Simulation summary

When cubic Mn3AlC (space group #221) (ferromagnetic) is calculated with LDA, the net magnetization is 0.9 μB per atom. Experiment gives Mn3AlC (cubic perovskite, Pm-3m) a saturation moment per atom of 0.75 μB.
We ran r²SCAN on orthorhombic Nb3MoN4 (space group #25) and found that its a is 2.939 Å, its lattice parameter b is 5.716 Å, its unit-cell edge length c is 5.076 Å, its calculated density is 8.386 g/cc, its mean nearest-neighbor separation is 2.208 Å and its shortest bond length from N to its first coordination sphere is 2.201 Å.
When orthorhombic GeSc2Te4 (space group #67) is calculated with SevenNet-0 (machine-learned potential), the atomic volume is 30 Å^3/atom.
When trigonal TiSiC2 (space group #156) ([0001] axis strained by -3%, remaining dimensions unchanged) is calculated with GGA-PBE, the mean nearest-neighbor separation is 1.922 Å, the shortest bond length from Si to its first coordination sphere is 1.869 Å and the longest Si–neighbour distance in the first coordination sphere is 1.935 Å.
We ran GGA-PBEsol on Sn3Sb2 (space group Pn-3m) (on the lattice of Sn3As2) (remark: doubtful: the k-mesh, or the interpolation on it, may be too coarse) and found that its near-Fermi-level density of states (DOS, window half-width ≈ 0.2 eV) is 0.422 states/eV per atom.
When monoclinic ordered In0.25Ga0.25Al0.5Sb (space group #8) is calculated with PET-MAD-S 1.6 (machine-learned potential), the E_form is -0.2 eV per atom.
We ran GGA-PBEsol on tetragonal TiCoCu2 (space group #99) (under 1.5 GPa pressure) and found that its atomic volume is 12 Å^3/atom.
When tetragonal SrMg2Al (space group #123) is calculated with PET-MAD-S 1.6 (machine-learned potential), the atomic volume is 27 Å^3/atom.
When tetragonal KLaHf2Se6 (space group #123) is calculated with SevenNet-l3i5 (machine-learned potential) (remark: without LO-TO splitting), the highest phonon wavenumber at q = 0 (without LO–TO splitting) is 267 cm⁻¹.
When ScBiMn2O6 (space group R3) (+2.4% uniaxial strain along [0001]) is calculated with GGA-PBEsol, the atomic volume is 11 Å^3/atom.
When SrTiO3 (space group P4mm) is calculated with GGA-PBEsol, the calculated density is 5.147 g/cc, the mean nearest-neighbor separation is 2.082 Å, the a is 3.894 Å, the unit-cell edge length c is 3.904 Å and the shortest interatomic distance involving Ti is 1.896 Å. Experimentally, SrTiO3 (Pm-3m) has a density of 5110 kg/m³ (298 K).
When rhombohedral YInAl2O6 (space group #155) is calculated with revPBE, the calculated bandgap energy is 2.4 eV.
When trigonal Hf4Cr2CN (space group #164) is calculated with PET-OMat-S (machine-learned potential), the bulk modulus is 160 GPa.
When Ba3ZrSn2O9 (space group P-3m1) is calculated with GGA-PBEsol, the a is 5.854 Å, the unit-cell edge length c is 7.172 Å, the calculated density is 6.902 g/cc and the mean nearest-neighbor separation is 2.234 Å.
When orthorhombic Ta2VC3 (space group #71) ((100) biaxial strain, ε∥ = +1.5%, ε⊥ = 0) is calculated with LDA, the near-Fermi-level density of states (DOS, window half-width ≈ 0.2 eV) is 0.433 states/eV per atom and the average in-plane stress (tensile positive) is 11.66 GPa.
When an atomically thin sheet of ordered Hf0.5Ti0.5SeTe (uniaxial strain of +1.5% parallel to the shortest primitive vector, no Poisson relaxation) is calculated with GGA-PBE, the strain energy per atom is 0.994 meV per atom and the uniaxial membrane stress (negative in compression) is 0.745 N/m.
We ran AM05 on NbAl5 (space group P6322) (+0.8% uniaxial strain along [0001]) and found that its strain energy per atom is 0.389 meV per atom and its axial stress under uniaxial loading (tensile positive) is 1.171 GPa.
We ran GGA-PBE on tetragonal PbSnSTe (space group #123) (under 1 GPa pressure) and found that its calculated bandgap energy is 0.0 eV.
We ran LDA on monoclinic ordered Si0.5Ge2.5Sb4 (space group #6) and found that its near-Fermi-level density of states (DOS, window half-width ≈ 0.4 eV) is 0.328 states/eV per atom.
When Mn6AlSnC2 (space group P4/mmm) is calculated with GGA-PBEsol, the calculated density is 7.545 g/cc, the mean nearest-neighbor separation is 2.056 Å, the a is 5.376 Å, the unit-cell edge length c is 3.802 Å and the average distance from the Al site to its 12 nearest neighbors is 2.669 Å.
When tetragonal La2WO6 (space group #121) is calculated with GGA-PBEsol, the E_form is -3.0 eV per atom. Measurements on La2WO6 (phase not stated) find a formation enthalpy of -2807 kJ/mol.
When rhombohedral PtNi (space group #166) is calculated with GGA-PBE, the calculated bandgap energy is 0.0 eV. Experimentally, Pt0.5Ni0.5 (alloy, disordered fcc, Fm-3m) has a band gap of 0 eV (a metal, no gap).
We ran MACE-MPA-0 (machine-learned potential) on MoSi7C8 (space group R3m) (-0.5% uniaxial strain along [0001]) and found that its strain energy per atom is 0.360 meV per atom and its axial stress under uniaxial loading (tensile positive) is -2.137 GPa.
We ran r²SCAN on Mo4SeS7 (space group Cm) (remark: doubtful) and found that its average electron effective mass is 0.57 m₀.
We ran SevenNet-0 (machine-learned potential) on MgZnTe2 (space group P3m1) and found that its E_form is -0.7 eV per atom.
We ran GFN1-xTB (tight binding) on trigonal SnSi2Ge3 (space group #156) ((0001) biaxial strain, ε∥ = +3%, ε⊥ = 0) and found that its strain energy per atom is 19.31 meV per atom and its average in-plane stress (tensile positive) is 3.819 GPa.
We ran GGA-PBEsol on NbP (space group I41md) (+1% uniaxial strain along [001]) and found that its atomic volume is 16 Å^3/atom.
When trigonal GaAlNAs (space group #156) (+1% (0001) biaxial strain) is calculated with SevenNet-0 (machine-learned potential) (remark: without LO-TO splitting), the highest phonon wavenumber at q = 0 (without LO–TO splitting) is 603 cm⁻¹.
We ran r²SCAN on an atomically thin sheet of NbSnTe4 and found that its near-Fermi-level density of states (DOS, window half-width ≈ 0.2 eV) is 0.298 states/eV per atom.
We ran optB88-vdW on hexagonal NbB2 (+1.2% (0001) biaxial strain) and found that its wavenumber of the lowest-lying optical phonon at the Brillouin zone centre (negative if imaginary) is 399.1 cm⁻¹.
When rock-salt TiC (space group Fm-3m) is calculated with GGA-PBEsol, the calculated density is 5.021 g/cc, the mean nearest-neighbor separation is 2.147 Å, the a is 4.295 Å and the average distance from the C site to its 6 nearest neighbors is 2.147 Å. When it is measured, the density is 4.93 g/cm³ (cubic, 293 K) and a = 4.332 Å (NaCl type).
When monoclinic Li3AuB4C4 (space group #10) is calculated with AM05, the near-Fermi-level density of states (DOS, window half-width ≈ 0.4 eV) is 0.079 states/eV per atom.